An O atom (bonded to 2 In and 2 Ga; 3.82 Å from the defect) at interstitial H (charge -1; as a hydroxyl; nearest metals In at 2.6 Å, In at 2.7 Å, Ga at 2.8 Å, In at 2.8 Å and In at 3.0 Å) in amorphous InGaZnO₄ generated with a cooling rate of 270 K/ps was studied in DFT (r2SCAN) (remark: not checked against measurements; a learned potential made the glass; metals trap two of the electrons, and in HSE06 such forms are almost never as stable as charge +1; includes a lasting rearrangement of the glass; without the cell's charged background, about 0.2 eV higher per unit of positive charge; with the core hole its sign may differ), where its initial-state oxygen 1s core-electron binding energy minus its mean value in the film without defects equals 0.32 eV and its initial-state chemical shift of the O 1s XPS binding energy from the same atom's defect-free value equals -0.03 eV.